Computed values

Calculations on a neutral As vacancy (site 3 of 3) in In6PAs5 [C222] (24-atom cell, from the pure elements) with DFT-LDA (remark: doubtful) yield a formation energy of 2.5 eV. Calculations on α-LiAlO2 [R-3m] with HSE06@PBE yield a calculated smallest direct gap of 8.165 eV.